First-principles data

Calculations on neutral S<sub>V</sub> (14-fold site) in V<sub>2</sub>S in P4/nmm (V-rich limit, 24-atom supercell) with r²SCAN+rVV10 (remark: doubtful: it includes the strain energy of another functional's geometry) yield a formation enthalpy of 2.96 eV. Calculations on neutral Mg<sub>i</sub> in Al<sub>16</sub>Rh<sub>7</sub>Ti<sub>6</sub> in Fm-3m (29-atom cell, chemical potentials of the pure elements) with PET-OMat-S (machine-learned potential) yield a formation enthalpy of -0.02 eV. Calculations on Na3Cu3P2Se7S in P1 with r²SCAN yield a formation energy per atom of -0.55 eV/atom. Calculations on Au substituting for Ge in In2Ge2O7 in Fd-3m (1 in 8) with WC yield a theoretical E<sub>LUMO</sub> − E<sub>HOMO</sub> of 0.307 eV. Calculations on neutral B<sub>i</sub> in Al<sub>3</sub>Ag<sub>4</sub> in P1 (Al-rich limit, 28-atom supercell) with r²SCAN+SOC (remark: doubtful: it includes the strain energy of another functional's geometry) yield a formation enthalpy of 1.10 eV. Calculations on a (010)-oriented ordered Rb<sub>0.5</sub>K<sub>0.5</sub>C surface in Pnma (film thickness 5.7 Å) with LDA yield a theoretical minimum direct band gap of 2.551 eV. Calculations on Na<sub>Ba</sub> in CrAgBaTe<sub>3</sub> in P2<sub>1</sub>/m (sublattice concentration 1/4) with r²SCAN (remark: doubtful: the moment doesn't fit the electron count, so bands are partly filled on this k-mesh) yield a total magnetization of the cell of 11.61 μ_B and a largest local magnetic moment (spin contribution) of 3.372 μ_B. With r²SCAN, we obtain for a (111)-oriented Tl<sub>3</sub>Sr surface in Pm-3m (film thickness 14.1 Å) an average nearest-neighbor distance of 3.424 Å, a distance between the top and bottom atomic planes of the slab of 11.50 Å and a minimum atomic pair distance r<sub>min</sub> of 3.330 Å.